Calculated properties

r²SCAN+rVV10 run on YSe(100)/IrGe(001) stack finished: work of interfacial separation = 2.07 J m⁻², d_min (film–substrate) = 2.78 Å, Φ(YSe) − Φ(IrGe) = -2.02 eV
r²SCAN+rVV10 run on I4/mmm In(001) on Fm-3m NdSe(100) finished: work of interfacial separation = 1.15 J m⁻², d_min (film–substrate) = 3.30 Å, Φ(In) − Φ(NdSe) = 1.62 eV
r²SCAN+rVV10 run on cubic NbN(100)/GaP(110) stack (remark: this method failed a lab check: work of separation) finished: work of interfacial separation = 1.21 J m⁻²
r²SCAN+rVV10 run on rhombohedral MoS₂(0001)/InAs(110) stack, fit 2 finished: work of interfacial separation = 0.248 J m⁻², d_min (film–substrate) = 3.17 Å, interfacial dipole = 0.131 eV
r²SCAN+rVV10 run on P21/m MoTe2(001) on Pnma MoGe2(001), fit 2 finished: work of interfacial separation = 1.40 J m⁻², d_min (film–substrate) = 2.66 Å, Φ(MoTe₂) − Φ(MoGe₂) = 0.435 eV
r²SCAN+rVV10 run on Pnma TiSi(110) on Fm-3m Ni(100) finished: work of interfacial separation = 4.35 J m⁻², d_min (film–substrate) = 2.22 Å, Φ(TiSi) − Φ(Ni) = -0.980 eV
r²SCAN+rVV10 run on MgCN₂(011̄2)/CaH₂(100) stack finished: work of interfacial separation = 0.882 J m⁻², d_min (film–substrate) = 1.92 Å, interfacial dipole = -0.331 eV
r²SCAN+rVV10 run on Ta₃N₅(001)/LuNiSb(110) stack finished: work of interfacial separation = 1.92 J m⁻², d_min (film–substrate) = 1.90 Å, interfacial dipole = -0.327 eV
r²SCAN+rVV10 run on LiRhO₂(0001)/GaP(110) stack finished: work of interfacial separation = 0.490 J m⁻², d_min (film–substrate) = 2.49 Å, interfacial dipole = -1.18 eV
r²SCAN+rVV10 run on AlB2-type YSi₂(112̄0)/InSe(0001) (P6₃/mmc) stack (remark: this method failed a lab check: work of separation) finished: work of interfacial separation = 0.502 J m⁻²
r²SCAN+rVV10 run on Ag₂F(011̄1)/ZnSb(001) stack (remark: this method failed a lab check: work of separation) finished: work of interfacial separation = 1.09 J m⁻²
r²SCAN+rVV10 run on Cr₂AlC(0001)/Ta₃AlC₂(0001) stack finished: work of interfacial separation = 5.88 J m⁻², d_min (film–substrate) = 2.48 Å, Φ(Cr₂AlC) − Φ(Ta₃AlC₂) = -0.243 eV